DFT results

At the PBEsol on HSE06 geometries level, an In–Li defect pair (In(Hf)–Liᵢ) in monoclinic hafnium dioxide [P2₁/c, no. 14] (charge +1, spin 1/2, about C1 symmetry, nucleus: O with 3 Hf at 2.13 to 2.16 Å and 1 O at 2.33 Å, with the most spin) shows an isotropic hyperfine parameter a for ¹⁷O of -28.6 MHz, an electron–nuclear dipolar coupling constant T for ¹⁷O (A∥ = A_iso + 2T) of -57.5 MHz, a ¹⁷O quadrupolar coupling constant CQ of -5.65 MHz and a site spin magnetisation (Voronoi-cell integration) of 0.373 electrons.